Calculations on Zn2SnO4 (P4122) with Mo on 3.12% of the Zn sites (7.7×10²⁰ cm⁻³) (periodic array of neutral dopants, site beside 6 O, at the undoped r2SCAN lattice, no spin-orbit coupling) with LAK on r2SCAN geometries (remark: not checked against measurements) yield a share of the conduction band edge on Mo of 0.8 % and a spin splitting of the conduction band edge (minority minus majority) of 0.013 eV.